Calculated properties

formula, space group, case, theory, ΔE_sub [eV]
Sr6NbO8, I4/mmm, "S substituting for O (6-fold site), 1 in 16", r2SCAN, 3.14